DFT results

r2SCAN meta-GGA run on Σ = 3 (552)_1/(112)_2 asymmetrical [11̄0] tilt boundary in b.c.c. niobium finished: shortest Nb-Nb contact = 2.45 Å